Simulation summary

| crystal | space group | system | functional | remark | calculated E_gap [eV] |
|---|---|---|---|---|---|
| Re3SnGe2 | P6/mmm | on the lattice of Mn3SnGe2 | HSE12s | doubtful: it relaxed to a cell whose proportions differ from the given one's by over 8% | 0.0 |